YTaGe (space group P4/nmm) by PBEsol → density 9.24 g/cm³, energy above competing phases 0 meV/atom, states at Fermi level 0.55 per eV per atom
La2Co3 (space group Cmce) by r2SCAN → density 7.56 g/cm³, energy above competing phases 37 meV/atom, cohesive energy 4.43 eV/atom, states at Fermi level 0.69 per eV per atom
Cu2Cd3Cl8 (space group C2/m) by r2SCAN+rVV10 → density 4.22 g/cm³, energy above competing phases 12 meV/atom, cohesive energy 2.92 eV/atom
PrMgIn (space group P-62m) by r2SCAN → density 5.61 g/cm³, energy above competing phases -56 meV/atom, states at Fermi level 0.13 per eV per atom